## Mg-Sc-Zr compound MgScZr2 [Pmm2], V(Zr)^{0} (next to 2 Mg, 4 Sc and 6 Zr), 32-atom cell, from the pure elements
PBEsol results
defect formation enthalpy ΔHf: 2.31 eV

## barium cerium nitride BaCeN2 [P63/mmc], N(i)^{0}, 32-atom cell, from the pure elements
r²SCAN results
remark: doubtful: it includes the strain energy of another functional's geometry
defect formation enthalpy ΔHf: 0.85 eV

## Mg-Hf-Zr compound MgHf4Zr5 [P4/mmm], V(Hf)^{0} (site 2 of 2), 40-atom cell, from the pure elements
r2SCAN+SOC results
remark: doubtful: it includes the strain energy of another functional's geometry
defect formation enthalpy ΔHf: 2.26 eV

## Ta3WTi2C6 [P-1], neutral Ta vacancy (site 2 of 2), 24-atom cell, from the pure elements
MS1 results
remark: doubtful: it includes the strain energy of another functional's geometry
defect formation enthalpy ΔHf: 4.19 eV

## magnesium cadmium zinc oxide Mg4CdZnO6 [C2/m], Zn(Mg)^{0} (site 1 of 2), 24-atom cell, from the pure elements
PBEsol results
defect formation enthalpy ΔHf: 2.78 eV

## MnSb2O6 [P-31m], neutral Mn interstitial, 27-atom cell, from the pure elements
r2SCAN+rVV10 results
remark: doubtful: it includes the strain energy of another functional's geometry
defect formation enthalpy ΔHf: 0.93 eV

## SiGe [R3], neutral Ge-on-Si antisite (next to 4 Ge), 32-atom cell, Ge-rich
HSE06 results
remark: doubtful: it includes the strain energy of another functional's geometry
defect formation enthalpy ΔHf: 0.37 eV

## titanium zirconium tantalum selenide TiZr2TaSe8 [C2/m], V(Se)^{0} (site 4 of 4), 24-atom cell, from the pure elements
r2SCAN+D3(BJ) results
defect formation enthalpy ΔHf: 3.68 eV

## Mg11YCu [C2/m], neutral Y-on-Cu antisite, 52-atom cell, from the pure elements
AM05 results
remark: doubtful: it includes the strain energy of another functional's geometry
defect formation enthalpy ΔHf: 0.84 eV

## Ba-Sr-Al compound BaSrAl4 [F-43m], V(Al)^{0}, 24-atom cell, from the pure elements
PBEsol results
defect formation enthalpy ΔHf: 1.23 eV

## Al4N3P [Cmc21], H(i)^{0}, 48-atom cell, from the pure elements
PET-OMat-S+D3(BJ) (machine-learned potential) results
defect formation enthalpy ΔHf: 0.95 eV

## calcium platinum copper arsenide Ca2Pt3CuAs4 [P-4m2], V(As)^{0} (site 1 of 3), 30-atom cell, from the pure elements
PET-OMat-S (machine-learned potential) results
defect formation enthalpy ΔHf: 0.70 eV

## tantalum niobium molybdenum phosphide TaNbMo5P7 [P3m1], V(Mo)^{0} (site 2 of 5), 42-atom cell, from the pure elements
r2SCAN-L results
remark: doubtful: it includes the strain energy of another functional's geometry
defect formation enthalpy ΔHf: 2.45 eV

## Hf3S3Se2Te [P3m1], Se(Te)^{0}, 36-atom cell, from the pure elements
SevenNet-0 (machine-learned potential) results
remark: doubtful: it includes the strain energy of another functional's geometry
defect formation enthalpy ΔHf: -0.87 eV

## Pt3HfS3Se5 [Cm], V(S)^{0} (site 3 of 3), 24-atom cell, from the pure elements
MS0 results
remark: doubtful: it includes the strain energy of another functional's geometry
defect formation enthalpy ΔHf: 1.84 eV

## Ca2PtPd3Al4 [P-4m2], neutral Pd-on-Pt antisite, 40-atom cell, from the pure elements
r2SCAN+rVV10 results
defect formation enthalpy ΔHf: 0.60 eV

## Sn3TaS2Se6 [P3m1], S(Se)^{0} (site 5 of 6), 36-atom cell, from the pure elements
PET-MAD-S 1.6 (machine-learned potential) results
remark: doubtful: it includes the strain energy of another functional's geometry
defect formation enthalpy ΔHf: -0.24 eV

## Ba-Pt-In compound BaPt4In6 [P-6m2], V(In)^{0} (11-fold site), 33-atom cell, from the pure elements
optB88-vdW results
remark: doubtful: it includes the strain energy of another functional's geometry
defect formation enthalpy ΔHf: 1.35 eV

## Mo3TiS6Se2 [Pmm2], Mo(Ti)^{0}, 48-atom cell, from the pure elements
r²SCAN results
remark: doubtful: it includes the strain energy of another functional's geometry
defect formation enthalpy ΔHf: 0.67 eV

## V-Ru compound V7Ru [Im-3m], Ru(V)^{0} (next to 2 Ru and 6 V), 32-atom cell, Ru-rich
r²SCAN results
defect formation enthalpy ΔHf: -1.07 eV

## Ca3Bi2Sb [P-31m], neutral Ca-on-Sb antisite, 36-atom cell, from the pure elements
PBEsol results
remark: doubtful
defect formation enthalpy ΔHf: 0.81 eV

## LiSrCuF6 [P312], neutral He interstitial, 27-atom cell, from the pure elements
PBEsol results
defect formation enthalpy ΔHf: 0.37 eV

## calcium rhodium arsenide Ca2Rh3As [R-3m], V(Ca)^{0}, 24-atom cell, from the pure elements
HSE06 results
remark: doubtful: it includes the strain energy of another functional's geometry
defect formation enthalpy ΔHf: 2.22 eV

## Sr2PdZn [R3m], neutral Zn-on-Pd antisite, 28-atom cell, from the pure elements
PET-MAD-S 1.6 (machine-learned potential) results
defect formation enthalpy ΔHf: 1.22 eV